crystal, space group, case, method, result, experiment
Pd4SiGe, P-6m2, -, GGA-PBEsol, lattice constant a 4.212 Å; unit-cell edge length c 5.558 Å; mass per unit volume 10.24 g/cm³; mean NN distance 2.535 Å, -
rock-salt BaO, Fm-3m, at 4 GPa, r²SCAN, lattice constant a 5.495 Å; mass per unit volume 6.137 g/cm³; mean NN distance 2.748 Å; distance from barium to the closest atom in its first coordination shell 2.748 Å; longest Ba–X distance (X = first-shell neighbor) 2.748 Å; relative change in volume ΔV/V_0 -4.669 %, "BaO (cubic, Fm-3m) at ambient pressure: density 5.992 g/cm³ (single crystal, 298 K); BaO (sodium chloride structure, Fm-3m) at ambient pressure: a = 5.52 Å (298 K)"